First-principles data

According to r²SCAN, As incorporated on the Fe sublattice (next to 4 Fe and 4 Si) in gupeiite (Fe3Si) (on 1 of 24 sublattice sites) has a density of states within about 0.4 eV of the Fermi level of 0.615 states/eV per atom, a spin polarisation near the Fermi level of -37.75 %, a net spin moment of the cell of 52.19 μB and a largest spin moment on one atom of 2.743 μB.
According to vdW-DF, Bi incorporated on the Sb sublattice in AuSb (R-3m) (on 1 of 14 sublattice sites) has a density of states within about 0.4 eV of the Fermi level of 0.457 states/eV per atom.
According to HSE, a neutral native Mo interstitial in Ta2VMoC2 (P3m1) (periodic cell with 24 atoms) has a density of states within about 0.4 eV of the Fermi level of 0.360 states/eV per atom.
According to optPBE-vdW, a neutral vacant Au site (4-fold site) in Sr2Au3Zn4Sn (P-4m2) (periodic cell with 30 atoms) has a density of states within about 0.4 eV of the Fermi level of 0.439 states/eV per atom.
At the GGA-PBEsol level, neutral antisite Hf on the Ta sublattice (site 2 of 3) in HfTa5C6 (P-3m1) (periodic cell with 48 atoms) shows a density of states within about 0.4 eV of the Fermi level of 0.298 states/eV per atom.
At the OFR2 level, O substituting for N (site 2 of 2) in Nb4Cr4CN3 (Amm2) (1 in 6) shows a density of states within about 0.4 eV of the Fermi level of 0.389 states/eV per atom.
According to GGA-PBEsol, a Pb substitutional in fcc Co (on 1 of 27 sublattice sites) has a density of states within about 0.4 eV of the Fermi level of 1.088 states/eV per atom, a spin polarisation near the Fermi level of -59.66 % and a largest spin moment on one atom of 1.704 μB.
According to r²SCAN+SOC, Cu substituting for Ag (site 2 of 2) in Ag3SnSe4 (I-42m) (1 in 12) has a density of states within about 0.4 eV of the Fermi level of 0.534 states/eV per atom.
According to r²SCAN+rVV10+SOC, CaCu4Al7Pb (C2) (near configuration) has a density of states within about 0.4 eV of the Fermi level of 0.251 states/eV per atom.
According to GGA-PBEsol, Al incorporated on the Ni sublattice (site 1 of 3) in CoNi7 (P-6m2) (on 1 of 21 sublattice sites) has a density of states within about 0.4 eV of the Fermi level of 1.403 states/eV per atom, a spin polarisation near the Fermi level of -65.90 %, a net spin moment of the cell of 16.6 μB and a largest spin moment on one atom of 1.779 μB.
At the HSE level, Si incorporated on the Ga sublattice (next to 7 Ga, 6 Ni and 1 Sc) in ScNi5Ga7 (Imm2) (14.3% Si-doped) (remark: doubtful: the average over energy may be far from the value at the Fermi level itself, and can even change the other way) shows a density of states within about 0.4 eV of the Fermi level of 0.320 states/eV per atom.
According to HSE, HfCrP (P-62m) has a density of states within about 0.4 eV of the Fermi level of 0.423 states/eV per atom.